Within DFT (r2SCAN), the (0001) surface of Gd₆IrO₁₂ (space group R3̄) is found to have a valence band maximum below the vacuum level of 5.56 eV.
Within hybrid DFT (HSE06), BaLa2O4 (space group Fd-3m) is found to have a HSE06 lattice thermal conductivity in the a direction at 300 K from the phonon BTE of 7.00 W/(m K), a κ_lat along the b axis at 300 K from the phonon Boltzmann equation in HSE06 of 7.00 W/(m K), a BTE-predicted c-direction phonon thermal conductivity κph at 300 K in HSE06 of 7.00 W/(m K), a MFP below which phonons contribute 50% of κ_lat at 300 K (HSE06, BTE) of 96.8 nm, a HSE06-BTE average κ_lat at 300 K with no isotope scattering of 7.02 W/(m K) and a four-phonon scattering fraction for heat-carrying phonons at 300 K (BTE, HSE06) of 4.3 %.